Task: estimate the r2SCAN, with independent particles result for Bi2IrHf5 (I4/mcm) (gap: HSE06).
Answer: thickness giving an optical density (OD) of 3 at a wavelength of 193 nm 41 nm, 193 nm refractive index (RI) of the film 1.94 and imaginary refractive index k of the film at 193 nm 2.56